Computed values

Formula, Symmetry, Case, Functional, Rh–Se nearest-neighbour bond length for charge +2 [Å], Displacement of Rh from the lattice site in charge state +2 [Å], Rh–Se nearest-neighbour bond length for charge +1 [Å], Displacement of Rh from the lattice site in charge state +1 [Å], Rh–Se nearest-neighbour bond length for charge 0 [Å], Displacement of Rh from the lattice site in charge state 0 [Å]
MgZn3Se4, P-43m, "Rh on Mg's site, an ordered alloy", r2SCAN, 2.41, 0.09, 2.46, 0.01, 2.52, 0.00